Computed values

Boltzmann equation in PET-OMat, on a structure that the potential relaxed and DFT didn't, with Cu's mass set to 197 gives rhombohedral CuGdO$_2$ [R-3m] (temperature: 300, mass of: Cu, mass: 197.0) a mean relative phonon linewidth at room temperature (BTE, machine-learning potential, one element's mass changed) of 2.33 %, a κ$_C$/(κ$_P$ + κ$_C$) at room temperature (MLIP-based phonon BTE, mass substitution on one element) of 1.04 %, a proportion of heat-carrying phonon scattering due to 4-phonon interactions at room temperature (Peierls-Boltzmann equation, machine-learning force field, one element assigned a different mass) of 22.4 % and a phonon mean free path at 50% cumulative lattice thermal conductivity at room temperature (BTE, machine-learning potential, one element's mass changed) of 68.4 nm.

Boltzmann equation in PET-MAD, on a structure that the potential relaxed and DFT didn't, with As's mass set to 121.8 predicts that Cd2AsI [I-42d] (temperature: 300, mass of: As, mass: 121.8) has a mean relative phonon linewidth at room temperature (BTE, machine-learning potential, one element's mass changed) of 8.66 %.

Boltzmann equation in PET-MAD, on a structure that the potential relaxed and DFT didn't, with Cl's mass set to 4 predicts that hexagonal lutetium monochloride [P-6m2] (temperature: 300, mass of: Cl, mass: 4.0) has a mean relative phonon linewidth at room temperature (BTE, machine-learning potential, one element's mass changed) of 9.22 %.